According to PBEsol on rescaled r2SCAN geometries, the B-O interstitial pair in cubic Cu in Fm-3m (108-atom host supercell, solutes separated by 2.81 Å, 2 host atoms adjacent to both, 6 copper atoms around B and 6 around O) (remark: not checked against measurements; the lone B has another site of nearly the same energy) has an E<sub>b</sub> (positive if bound) of -0.123 eV.